Calculated properties

Compound  Symmetry  Method  Bulk modulus B [GPa]
ordered Al₀.₂₅Ga₀.₇₅N  Cm  r2SCAN meta-GGA  201
ordered ZnSe₀.₂₅Te₀.₇₅  I4̄2m  PET-OMAD-S (machine-learned potential)  52
AsLaOTa  P4/nmm  DFT (PBEsol)  106
AuCl₂Cs₃  I4/mmm  DFT (PBEsol)  13
Cd2In3GaO8  R-3m  DFT (PBEsol)  146
HgCdSTe  R3m  MACE-MPA-0 (machine-learned potential)  39
ordered Hf₁.₅Zr₀.₅Rh  P4/mmm  DFT (PBEsol)  150
Fe₃Mn₄Ni  P4/mmm  DFT (PBEsol)  223